DFT results

Si(110), with one H on each top Si atom versus amorphous SiO2 with 4.1 OH per nm², initial uptake of SiH4 with no inhibitor, precursor at 10 Pa | transition-state theory on HSE06-D3(BJ)//r2SCAN+rVV10 (no better than guessing on published processes) (remark: r2SCAN+rVV10 missed its lab check on sticking probabilities; first steps on ideal surfaces, not a film's selectivity; one patch of a glass that a learned potential made; the slab has a lower form; this approach missed its lab check on selectivity; uptake on H-terminated Si(110) may be too low) | log10 of the uptake rate on H-terminated Si(110) over that on SiO2 (400 °C): -7.3 | log10 of the uptake rate on H-terminated Si(110) over that on SiO2 (500 °C): -6.1 | log10 of the uptake rate on H-terminated Si(110) over that on SiO2 (600 °C): -5.2